First-principles data

Q: What does r2SCAN give for SrGa2Te4 (Cccm)?
A: The electronic permittivity by r2SCAN is 7.83.

Q: What does r2SCAN, for the best-conducting or the mean polarisation give for Mn3Co4Si (I4/mmm) (remark: above a zero of ε1 at 1.42 eV that is too damped to count)?
A: The energy of the lowest plasmon for the best-conducting or the mean polarisation is 17.36 eV.

Q: What does r2SCAN give for the (100) facet of Sc4O4SeS2 (Pc)?
A: The surface energy is 0.7 J/m2.

Q: What does r2SCAN give for Fe13Si3 (Pm-3m)?
A: The density is 7.43 g/cm³, the energy above competing phases is 17 meV/atom, the cohesive energy is 4.82 eV/atom and the states at Fermi level is 0.72 per eV per atom.

Task: estimate the r2SCAN result for Li2Sn2S3 (C2/m).
Answer: density 3.76 g/cm³, energy above competing phases 39 meV/atom and cohesive energy 3.54 eV/atom

Task: estimate the r2SCAN result for FeCo4Ni7 (P4/mmm).
Answer: bulk modulus 218 GPa

Q: What does r2SCANh give for Na4CuO3 (Cc) (remark: the magnetic order is undecided)?
A: The largest atomic moment is 0.62 μB, the magnetisation is 0.10 T and the lead of parallel spins over the best other order is 0.0 meV per magnetic atom.

Q: What does r2SCAN give for TaNb2VTe8 (P-3m1)?
A: The formation energy is -0.5 eV/atom.

Task: estimate the r2SCAN+rVV10 result for SrBi2 (Cmcm).
Answer: volume 33 Å³/atom

Task: estimate the r2SCAN+rVV10 result for As2Te2S (P2_1/c).
Answer: shear modulus 15 GPa and Young's modulus 36 GPa

Q: What does r2SCAN give for KNaNbOF5 (P4/nmm)?
A: The formation energy is -3.2 eV/atom.

Q: What does r2SCAN+U give for LiMnP2O7 (P21)?
A: The bulk modulus is 62 GPa.